1. InSnTe in R-3m: r²SCAN+rVV10 (remark: doubtful: it includes the strain energy of another functional's geometry) formation energy per atom -0.3 eV atom⁻¹
2. TlNO2 in #152: MS1 (remark: doubtful: it includes the strain energy of another functional's geometry) formation energy per atom -0.3 eV atom⁻¹ [measured: TlNO2 (cubic, Pm-3m): formation enthalpy -142 kJ/mol (298 K)]
3. GeSe in R-3m: rVV10 formation energy per atom -0.2 eV atom⁻¹ [measured: GeSe (Pnma): formation enthalpy -50.3 kJ/mol (298.15 K)]
4. CaSiN2 in #122: PBEsol formation energy per atom -1.4 eV atom⁻¹
5. Ir3S2Te4 in #12: LDA (remark: doubtful: it includes the strain energy of another functional's geometry) formation energy per atom -0.4 eV atom⁻¹
6. Ag2FeLa5 in #55: AM05 (remark: doubtful: it includes the strain energy of another functional's geometry) formation energy per atom 0.0 eV atom⁻¹
7. Pt7ZnCu in P312: r2SCAN formation energy per atom -0.2 eV atom⁻¹
8. AlCuNiZr in #216: PBEsol formation energy per atom -0.5 eV atom⁻¹